Computed values

Crystal & Symmetry & System & Method & Remark & Result \\
\hline
Sn$_{4}$Ge$_{7}$C & P3m1 & - & HSE06 & - & ΔE$_{f}$ 0.41 eV per atom \\
MgB2GeN4 & I-42m & +2.4% uniaxial strain along [100] & PBEsol & - & lowest optical-branch frequency at the BZ center (negative for an imaginary mode) 309.9 cm^-1; average ε$_{∞}$ 5.421; long-wavelength refractive index n$_{∞}$ averaged over polarisation directions 2.328 \\
Ga$_{3}$SiCN$_{3}$ & Pm & - & DD-r2SCANH & - & calculated lowest direct bandgap 4.343 eV \\
MgIrCuGa & F$\bar{4}$3m & - & HSE06 & - & calculated band-gap energy 0.00 eV \\
Mg3ZnO4 & Pmm2 & +3% biaxial strain in the (001) plane, other dimensions held & Hartree-Fock & - & calculated lowest direct bandgap 12.52 eV \\
Zn5CdS4Te2 & Cm & - & PBEsol & doubtful & average ε$_{∞}$ 7.332; long-wavelength refractive index n$_{∞}$ averaged over polarisation directions 2.708 \\
Cd$_{4}$ZnS$_{5}$ & I$\bar{4}$m2 & - & PET-OMat-S+D3(BJ) (machine-learned potential) & - & V/N 23.9 Å³ per atom \\
Rb$_{3}$NbSeTe$_{3}$ & R3m & biaxial ε$_{∥}$ = -2.4%, (0001) plane & PBEsol & doubtful & average ε$_{∞}$ 5.407; long-wavelength refractive index n$_{∞}$ averaged over polarisation directions 2.325 \\